First-principles data

| crystal | method | ideal work of separation [J/m^2] | smallest cross-interface atomic separation [Å] | dipole potential step across the interface [eV] |
|---|---|---|---|---|
| P42/mnm ZnF2(110) on P42/mnm SnO2(110) | r2SCAN+rVV10 | 2.17 | 1.94 | -0.0470 |